Calculated properties

| formula | system | functional | remark | log10 of the uptake rate on Cu(111) over that on SiO2 (150 °C) | log10 of the uptake rate on Cu(111) over that on SiO2 (250 °C) | log10 of the uptake rate on Cu(111) over that on SiO2 (350 °C) |
|---|---|---|---|---|---|---|
| Cu(111) (clean) vs. a-SiO2 (4.1 OH nm⁻²) | initial uptake of HfCl4 after the inhibitor hexafluoroacetylacetone (enol) (100 Pa; a full layer wherever it stays), precursor at 10 Pa | transition-state theory on r²SCAN+rVV10 (no better than guessing on published processes) | this method missed its lab check on sticking probabilities; first steps on ideal surfaces, not a film's selectivity; one patch of a glass that a learned potential made; the slab has a lower form; this approach missed its lab check on selectivity; uptake on Cu(111) is rough | -6.6 | -5.8 | -5.8 |